Calculated properties

With HSE06 + SOC, we obtain for electrons in Ca4Se3S (space group P4/mmm) a (S²σ/τ)_max at T = 300 K of 10 ×10¹⁰ W/(m K² s), a (S²σ/τ)_max at T = 600 K of 28 ×10¹⁰ W/(m K² s) and a (S²σ/τ)_max at T = 900 K of 51 ×10¹⁰ W/(m K² s).
Calculations on WTeSe (space group P-3m1, No. 164) (temperature: 600 K) with r2SCAN+rVV10 yield a lattice thermal conductivity along the a axis within a single 100 nm grain of 11 W/m·K, an intragrain lattice thermal conductivity along b for a grain size of 100 nm of 11 W/m·K and a phonon thermal conductivity in the c direction inside one 100 nm grain of 0.28 W/m·K.
With r2SCAN+U, we obtain for Ba8V7O22 (space group C2/m, No. 12) a √⟨u²⟩ per Cartesian component for Ba at 0 K of 0.038 Å, a √⟨u²⟩ per Cartesian component for V at 0 K of 0.039 Å and a √⟨u²⟩ per Cartesian component for O at 0 K of 0.064 Å.
Calculations on holes in Al3BN4 (space group Cm, No. 8) with r2SCAN + SOC yield a largest ratio of power factor to scattering time at 300 K with a thermopower of at least 100 μV/K in magnitude of 12 ×10¹⁰ W/(m K² s).
With r2SCAN+U, we obtain for MgV2O4 (space group I4_1/a, No. 88) a pressure derivative of the highest mode frequency of 4.9 cm-1/GPa, a γ_i of the highest-frequency mode of 1.29, a min. Grüneisen γ (modes ≥ 50 cm-1) of -0.73 and a bulk modulus B of 177 GPa.
Calculations on Fe3Co (space group P4/mmm, No. 123) with r²SCAN yield a pressure derivative of the highest mode frequency of 3.4 cm-1/GPa, a γ_i of the highest-frequency mode of 2.03, a min. Grüneisen γ (modes ≥ 50 cm-1) of 1.27 and a bulk modulus B of 193 GPa.
Calculations on Ba2SnSe2S2 (space group P2_1/m, No. 11) with r2SCAN+rVV10 yield an average phonon frequency of the Ba atoms of 79 cm⁻¹, an average phonon frequency of the Sn atoms of 154 cm⁻¹, an average phonon frequency of the Se atoms of 110 cm⁻¹ and an average phonon frequency of the S atoms of 221 cm⁻¹.
With r2SCAN + SOC, we obtain for electrons in spinel tin nitride (space group Fd-3m, No. 227) (remark: The undoped crystal's own electrons and holes change the coefficient by 10 μV/K or more up to 10¹⁸ per cm³ at 900 K, and the second set's often at heavier doping and lower temperature too. Those values hang on the gap, and on giving electrons and holes the same relaxation time. r2SCAN usually makes a gap too narrow. HSE06 gives these bands a gap of 1.64 eV) a thermoelectric power at 900 K and a carrier density of 1e+18 cm⁻³ of -344 uV/K, a thermoelectric power at 900 K and a carrier density of 1e+19 cm⁻³ of -186 uV/K and a thermoelectric power at 900 K and a carrier density of 1e+20 cm⁻³ of -63 uV/K.
Calculations on LaAgO3 (space group Pbcm, No. 57) with r²SCAN yield a vibrational contribution to the free energy at 50 K of 56 meV atom⁻¹, a vibrational contribution to the free energy at 100 K of 54 meV atom⁻¹, a vibrational contribution to the free energy at 200 K of 42 meV atom⁻¹, a vibrational contribution to the free energy at 298 K of 22 meV atom⁻¹, a vibrational contribution to the free energy at 600 K of -77 meV atom⁻¹ and a vibrational contribution to the free energy at 1000 K of -264 meV atom⁻¹.
With r2SCAN+rVV10 and r2SCAN, we obtain for CdS (cadmium sulfide) (space group P6_3mc, No. 186) a Raman shift Δν̃ of the most intense peak of 239 cm⁻¹, an area fraction of the most intense Raman line in per cent of 43, a differential Raman cross section per unit volume of the strongest line of 73 ×10⁻⁹ per cm per sr, a total Raman scattering efficiency of 170 ×10⁻⁹ per cm per sr and an isotropic average of the electronic dielectric tensor of 5.46. As measured, CdS (wurtzite, P63mc) has an electronic permittivity of 5.31.
Calculations on D022 TiAl3 (space group I4/mmm) (at 300 K) with r²SCAN (remark: metallic, and in good metals electrons carry most of the heat; the lattice part leaves out scattering by electrons, so may be too high) yield a κ_e (Wiedemann–Franz, 300 K) of 77 W/m·K, a phonon thermal conductivity of 40 W/m·K, a κ_L (isotopically pure) of 42 W/m·K, a phonon thermal conductivity κ_ph in grains of size 100 nm of 27 W/m·K, a phonon thermal diffusivity of 17 mm²/s, a volumetric heat capacity at constant volume of 2.31 MJ/(m³ K) and a specific-heat-weighted anharmonic phonon linewidth in percent of frequency of 0.45. When it is measured, the thermal conductivity is 33.5 W/(m K).
With r2SCAN and r2SCAN+rVV10, we obtain for ordered Cd0.25Zn0.75Te (space group P-43m, No. 215) (remark: signs depend on the cell's orientation) a clamped-ion electro-optic coefficient r41 of -3.77 pm/V.